Simulation summary

Crystal	Symmetry	System	Theory	Remark	Result
the second intermediate in the aqueous cleavage of the Si-O bond of Si(OH)3-OSiH3 (a cluster model of SiO2) by H3PO4	-	3 further explicit waters, etchant at 1 mol/L, associative path; at this point: adduct	ωB97M-V/SMD//B3LYP-D4	-	Si-O WBO (bond to leaving group) 0.38; partial charge on the central Si from IAO population analysis 1.88 e; IAO charge on the leaving O -0.84 e
Sr3Ge2N2	P21/m	r2SCAN structure, axes b < a < c	r2SCAN + SOC	-	product of bulk resistivity and electron mean free path ρ0λ (constant λ, conductivity averaged over directions) 50.9 ×10⁻¹⁶ Ω m²
low quartz (SiO2)	-	carbon-magnesium pair (C_{Si}–Mg_{Si}), charge -1, spin 1/2, about C1 symmetry, nucleus: Mg with 4 O at 1.87 to 2.00 Å, part of the defect, 3.67 Å from the atom with the most spin	PBEsol on HSE06 geometries	the isotropic part lacks core polarization	A_iso(²⁵Mg) 0.53 MHz; b(²⁵Mg) = (A∥ − a)/2 -0.08 MHz
aqueous cleavage of the Ga-N bond of Ga(OH)2(H2O)-NHGa(OH)2(H2O) (a cluster model of GaN) by oxalic acid	-	with 3 extra explicit water molecules and 1 M etchant, route where the new group first attaches to the metal	r2SCAN-D4/SMD//B3LYP-D4	this method missed its lab check; includes the metal's uptake of water; the metal may hold too few waters; forms with a further bridge, which can be much lower, were left out	G(reactant complex) − G(separated reactants) at 25 °C -19.3 kJ mol⁻¹; ΔG(INT1) at 25 °C relative to separated reactants (scissile bond intact, incoming non-water ligand coordinated to the metal) -32.0 kJ mol⁻¹; relative free energy of TS2 at 25 °C (Ga-O bond formation, separated reactants taken as zero) -20.7 kJ mol⁻¹; free energy of intermediate 2, with the bond unbroken and a new non-aqua ligand on the metal centre, relative to the isolated reactants at 25 °C -71.3 kJ mol⁻¹; product-complex free energy at 25 °C, referenced to the free reactants -98.6 kJ mol⁻¹
ZnMe2 adsorbed on bare α-Al2O3(0001)	-	coverage 0.73 per nm², intact	r2SCAN+rVV10	not checked against measurements; at best metastable, as a reacted form is lower in r2SCAN+rVV10	electronic adsorption energy ΔE_ads, exothermic negative -0.80 eV
zinc-blende GaP	-	fluorine replacing phosphorus, 1×10²⁰ cm⁻³ neutral defects, fluorine relaxed off-site into a vacancy–interstitial-like configuration	HSE06 (partly with r2SCAN force constants) + T-matrix and Boltzmann transport	the same calculation in r2SCAN missed its lab check	mean rate of pure mass-difference scattering of phonons by defects at 0.5 THz 0.00026 ns⁻¹; mean rate of pure mass-difference scattering of phonons by defects at 1 THz 0.0043 ns⁻¹; mean rate of pure mass-difference scattering of phonons by defects at 1.5 THz 0.024 ns⁻¹; mean rate of pure mass-difference scattering of phonons by defects at 2 THz 0.095 ns⁻¹; mean rate of pure mass-difference scattering of phonons by defects at 3 THz 0.93 ns⁻¹
amorphous indium gallium zinc oxide with an atomic ratio of In:Ga:Zn = 2:1:2	-	Zn atom (bonded to 4 O at 1.90 to 2.04 Å), pristine, quenched model 3	LAK on r2SCAN geometries	such values missed their lab check; a learned potential made the glass	zinc-67 quadrupolar coupling C_Q -18.0 MHz
borophosphosilicate glass with three B and two P to 14 Si (modelled as Si28B6P4O75)	-	reaction P=O + NH3 → P(NH2)-OH of one molecule with one P=O bond, at one 1.45 Å bond picked as typical, with the attacked P bonded to O at 1.45, O at 1.56, O at 1.56 and O at 1.58 Å, and the double bond's O to 1 P	transition-state theory on r2SCAN+rVV10	not checked against measurements; the glass is a bond-switching model; other bonds change too; no tunnelling or back reaction	log10 of the reaction rate per bond in s⁻¹ at 400 °C, in equilibrium with the gas at 1 bar -6.1; log10 of the reaction rate per bond in s⁻¹ at 900 °C, in equilibrium with the gas at 1 bar -1.3
wurtzite GaN	P63mc	vacancy of Ga next to interstitial H, net spin 1 μB at charge -1 and 0 μB at charge -2	HSE06 + one-dimensional multiphonon theory	from an extrapolated curve; other routes probably dominate; such values missed their lab check badly, and real capture can be far faster	hole trapping cross-section at 300 K, direct multiphonon mechanism, trap charge -2 before capture 1.8e-19 cm²; hole trapping cross-section at 150 K, direct multiphonon mechanism, trap charge -2 before capture 1e-19 cm²; hole trapping cross-section at 450 K, direct multiphonon mechanism, trap charge -2 before capture 6e-19 cm²; nonradiative hole capture coefficient at 300 K, direct multiphonon emission, for a centre initially in charge state -2 1.8e-12 cm³/s; thermal activation energy of σp near 300 K, hole capture by the defect in charge state -2 0.05 eV
R-type H-MoTe2 homobilayer undergoing interlayer translation from AbA BcB to AbA CaC registry	-	strain: -2% biaxial, stacking order: bottom → top, anions: uppercase	DFT (LDA)	not checked against measurements; the LDA lacks long-range dispersion	interlayer binding energy Eb 13.24 meV/Å²
interstitial chlorine in amorphous indium gallium zinc oxide (In:Ga:Zn = 4:2:3)	-	at a site where it rests at charge -1 as a chloride ion, with Cl bonded to Zn at 2.25 Å, In at 2.73 Å, Zn at 2.74 Å, Fermi level at the conduction band minimum, against ½Cl2	HISS	a learned potential made the glass; not checked against measurements; one site in one model	energy of formation for charge state -1 -0.94 eV
bare Ru(0001) vs. amorphous Si3N4 (4.3 nm⁻² NH2, 4.3 nm⁻² NH)	-	initial uptake of tricarbonyl(trimethylenemethane)ruthenium after the inhibitor bis(dimethylamino)dimethylsilane (100 Pa; a layer with a one-molecule gap in each cell wherever it stays), precursor pressure of 10 Pa	transition-state theory on rev-vdW-DF2//r2SCAN+rVV10 (no better than guessing on published processes)	this method missed its lab check on sticking probabilities; first steps on ideal surfaces, not a film's selectivity; one patch of a glass that a learned potential made; the limits are for a further step that takes 1 s or no time; the slab has a lower form; this approach missed its lab check on selectivity; uptake on Ru(0001) may be too high	lower bound on log10 of the ratio of uptake rates, Ru(0001) to Si3N4, at 150 °C 10.0; lower bound on log10 of the ratio of uptake rates, Ru(0001) to Si3N4, at 250 °C 8.9; lower bound on log10 of the ratio of uptake rates, Ru(0001) to Si3N4, at 350 °C 8.2; upper limit of the log10 uptake-rate ratio Ru(0001)/Si3N4 at 150 °C 15.1; upper limit of the log10 uptake-rate ratio Ru(0001)/Si3N4 at 250 °C 14.4; upper limit of the log10 uptake-rate ratio Ru(0001)/Si3N4 at 350 °C 12.8
gas-phase reaction Co(CO)3(NO) → Co(CO)2(NO) + CO	-	-	a collision-limit estimate on ωB97M-V//PBE0-D3(BJ)	not checked against measurements; the functionals disagree widely; spin-contaminated	common logarithm of an upper bound on the high-pressure-limit rate constant in s⁻¹ at 200 °C 5.8; common logarithm of an upper bound on the high-pressure-limit rate constant in s⁻¹ at 300 °C 8.1; common logarithm of an upper bound on the high-pressure-limit rate constant in s⁻¹ at 400 °C 9.6
CH2CH2OH(ads) → CH2CHOH(ads) + H(ads) on the Mo(110) surface	-	-	rev-vdW-DF2	this method missed its lab check	forward activation barrier from the adsorbed reactant 0.31 eV
unsupported 5-cation-layer ZrO2 (112) slab cleaved from the tetragonal P42/nmc phase	-	orientation given in the axes of a 3.6 × 3.6 × 5.2 Å cell, both faces clean, constrained to its original symmetry	HSE06 on r2SCAN+rVV10 geometries	not checked against measurements; keeps its phase only while its symmetry is held; the k-mesh can miss a band edge	mean IE of the two faces 6.27 eV; electron affinity χ (two-surface average) 1.43 eV; calculated band-gap energy (counting any surface states) 4.8 eV
sinoite (Si2N2O)	-	copper replacing silicon, charge -1, spin 1, about C1 symmetry, nucleus: O with 1 Si at 1.59 Å and 1 Cu at 1.82 Å, 1.82 Å from the atom with the most spin	DFT-HSE06	-	¹⁷O HFC principal value Aii (lowest in magnitude) -12.6 MHz; ¹⁷O A-tensor eigenvalue of intermediate magnitude -22.0 MHz; largest-magnitude principal value of the ¹⁷O hyperfine tensor -35.5 MHz; core contribution to the ¹⁷O Fermi contact term 8.30 MHz
Ir	Fm-3m	unsupported nanowire of diameter 0.92 nm with its axis along [111], made, 31-atom repeat unit	DFT-r2SCAN	this method missed its lab check on elements' work functions; magnetic here, unlike the bulk, perhaps spuriously	WF 5.09 eV
a-Ta2O5 with an OH site density of 4.7 sites/nm²	-	reaction O-[C3H9Si]* + HfCl4 → O-HfCl3* + [C3H9Si]Cl at a full inhibitor layer of (dimethylamino)trimethylsilane (bound by SiMe3(NMe2) + H* → SiC3H9* + C2H7N; 3.9 per nm²), 1.27 nm² of surface per supercell	r2SCAN+rVV10	not checked against measurements; a higher saddle may lie on the way; one patch of a glass that a learned potential made; the slab has a lower form	ETS − E(separated reactants) 2.09 eV; reaction barrier from the adsorbed state 2.50 eV
amorphous In-Ga-Zn oxide (In:Ga:Zn = 2:1:1)	-	H atom (neighbours In at 1.84 Å (which has 4 O), In at 2.05 Å (5 O); nearest O at 2.96 and 2.96 Å) at an O vacancy holding one H (charge -1; as H on metal; the missing O was bonded to 4 In; nearest metals In at 1.9 Å, In at 2.4 Å, In at 2.7 Å, In at 2.9 Å and In at 3.5 Å)	HSE06 on r2SCAN geometries	such values missed their lab check, which had only other elements; a learned potential made the glass; it may ionize in a larger cell; metals trap two of the electrons, and in HSE06 such forms are almost never as stable as charge +1	²H quadrupolar coupling constant (C_Q) 0.059 MHz; electric field gradient asymmetry parameter 0.14
NiAl3	Pnma	(010)-oriented single crystal, current direction [001], completely diffuse boundary scattering at the surfaces	r2SCAN + a Boltzmann size-effect model	not checked against measurements; its bulk resistivity comes from a calculation that missed its lab check	resistivity of a 5 nm wide square wire at 295 K 40.6 μΩ-cm; resistivity of a 10 nm wide square wire at 295 K 28.1 μΩ-cm; resistivity of a 20 nm wide square wire at 295 K 21.5 μΩ-cm
third transition state in the aqueous cleavage of the Si-F bond of Si(OSiH3)3-F (a cluster model of fluorinated SiO2) by water	-	3 further explicit waters, in pure water, associative path; at this point: H transfer	ωB97M-V/SMD//B3LYP-D4	-	Si-F WBO (bond to leaving group) 0.50; partial charge on the central Si from IAO population analysis 1.91 e; IAO charge on the leaving F -0.64 e
dissociation of adsorbed CNH2 into adsorbed CNH and H on Si/Ti-terminated C54 TiSi2(131) (a < b < c setting)	-	-	optB88-vdW//rev-vdW-DF2	not checked against measurements	reaction energy with each species adsorbed separately 0.13 eV
gas-phase dissociative electron attachment e⁻ + SnMeF2 → SnF2 + CH3⁻	-	-	ωB97M-V//ωB97X-D3(BJ)	not checked against measurements	thermodynamic threshold energy at 0 K 0.71 eV
thermal ALD of Ni2Si on Ni-terminated δ-Ni2Si(100) (axes b < a < c) from NiCp(NO), then Si2Cl6, then H2	-	doses: 10 Pa for 2 s then 100 Pa for 10 s then 100 Pa for 10 s, with 5 s purges	a mean-field microkinetic model on optB88-vdW//rev-vdW-DF2 (worse than guessing on published processes)	this model missed its lab check; the precursor already loosens a ligand as it lands; the model has no sink for the precursor's carbon, so any that stays limits growth; self-limited growth, off the film's composition, with solid SiO2 favoured; not yet steady	net growth per cycle of nickel at a deposition temperature of 100 °C 0.20 atoms/nm²; net growth per cycle of silicon at a deposition temperature of 100 °C 0.013 atoms/nm²
gas-phase dissociative ionization e⁻ + Hf(EtCp)(NMe2)2 → Hf(NMe2)2⁺ + EtCp + 2 e⁻	-	-	ωB97M-V//ωB97X-D3(BJ)	not checked against measurements	thermodynamic threshold energy at 0 K 10.05 eV
the reaction AlClI2* → AlI2* + Cl* on Al/Sc-terminated Al3Sc(111)	-	-	optB88-vdW//rev-vdW-DF2	the same calculation in rev-vdW-DF2 missed its lab check	forward activation barrier from the adsorbed reactant 0.30 eV; TS energy vs. gas-phase reactant -2.05 eV
amorphous In-Zn mixed oxide with a molar In-to-Zn ratio of 1:3	-	Zn atom (bonded to 5 O; 3.13 Å from the defect) at interstitial H (charge -1; as H on metal; nearest metals Zn at 1.7 Å, Zn at 1.8 Å, Zn at 2.5 Å, Zn at 2.6 Å and Zn at 3.0 Å)	DFT-r2SCAN	such values missed their lab check; a learned potential made the glass; usually not the lowest form at this charge; includes a lasting rearrangement of the glass	zinc-67 quadrupolar coupling C_Q -21.0 MHz; electric field gradient asymmetry parameter 0.77
PtBr4 → PtBr3 + Br (gas phase)	-	-	PBE0-D3(BJ)//ωB97X-D3(BJ)	not checked against measurements; a ground state's spin is unsure	ΔE_diss(0 K) 1.67 eV
LaF3(0001)	-	reaction La(HCOO)3* → La vacancy + La(HCOO)3(g) at a top La atom (originally bonded to 9 F), periodic surface cell, 1.33 nm² in area	HSE06-D3(BJ)//r2SCAN+rVV10	not checked against measurements	energy required for desorption of the etch product 5.98 eV
β-Ga2O3 film (C2/m phase, (001) orientation, free-standing, 3 cation layers)	-	indices in the a, b, c = 12.2, 3.0, 5.8 Å setting, adsorbate-free	r2SCAN+rVV10	not checked against measurements; it may have no barrier to the lower form; only metastable	surface stress component parallel to the 3.04 Å lattice vector (positive = tensile) -0.80 N/m; surface stress perpendicular to the 3.04 Å cell edge (tensile positive) 2.68 N/m; absolute value of the shear surface stress τxy with x parallel to the 3.04 Å lattice vector 0.02 N/m
structural model 3 of the Si(001)/SiO2 interface	-	Si dangling bond (backed by three Si, a centre of the Pb family) with B in place of the Si near the interface, 0.9 Å from interface 1 on the Si side	TASK	one site in one model; shallow levels aren't counted	charge state of lowest formation energy with EF at the silicon valence band edge 0.00 e; equilibrium defect charge for the Fermi level at EC of Si -1 e
substitutional Al at the Si site 0.3 Å below the Ni/Si-terminated NiSi(111) surface	-	crystal axes b, a, c in order of increasing length	rev-vdW-DF2	-	Al height above the topmost atoms of the clean surface -0.21 angstrom; Δr(Al) relative to the lattice site 0.17 angstrom; distance between Al and the closest Ni atom 2.39 angstrom; distance between Al and the closest Si atom 2.63 angstrom; Al Bader charge 1.38 e; Δr_max (host atoms) 0.14 angstrom